Calculations on a (10-14) grain boundary in Ru, second form, with S in hole 2 and its tight atom taken out with PET-MAD (a learned potential) yield an E_seg per defect of -1.44 eV, a grain boundary energy of 1.23 J/m2 and an excess volume per unit area of 0.629 Å.